The initial uptake of trichloro(cyclopentadienyl)hafnium with no inhibitor on amorphous Si₃N₄ (4.3 NH₂ and 4.3 NH per nm²) relative to amorphous SiO₂ (4.1 OH per nm²) (precursor gas at 10 Pa) was studied in transition-state theory on rev-vdW-DF2//r2SCAN+rVV10 (no better than guessing on published processes) (remark: this method missed its lab check on sticking probabilities; first steps on ideal surfaces, not a film's selectivity; one patch of a glass that a learned potential made; the slab has a lower form; this approach missed its lab check on selectivity; uptake on SiO2 may be too low), where its log10(R_Si₃N₄/R_SiO₂) for uptake at 150 °C equals 0.2, its log10(R_Si₃N₄/R_SiO₂) for uptake at 250 °C equals 0.0 and its log10(R_Si₃N₄/R_SiO₂) for uptake at 350 °C equals -0.2.